Within PBEsol, an isolated sheet of HfSSe is found to have an ionization potential (IP) of 5.70 eV.